Computed values

When a B atom (in BCl2; bonded to 2 Cl, and to O of the surface) of reacted BCl3 (split into BCl2 (on O) and Cl (on In)) on bare (111) slab of bixbyite-phase In2O3 (coverage 0.56 per nm²) is calculated with r2SCAN ΔSCF on r2SCAN+rVV10 geometries (remark: its lab check passed, but had no case like this; other products may be lower), the EB(B 1s) (adsorbate-free surface E_vac = 0, calibrated to one experimental line) is 197.88 eV.
We ran r2SCAN ΔSCF on r2SCAN+rVV10 geometries on a B atom (bonded to 4 H and B; 1.5 Å above the adsorbate-free surface's top heavy atom) of intact adsorbed B2H6 on pristine (001) facet of m-HfO2 (coverage 0.95 per nm²) (remark: its lab check passed, but had no case like this; the surface is metastable, as it has a lower form; at best metastable, as a reacted form is lower; a bond of the surface opens) and found that its EB(B 1s) (adsorbate-free surface E_vac = 0, calibrated to one experimental line) is 196.79 eV.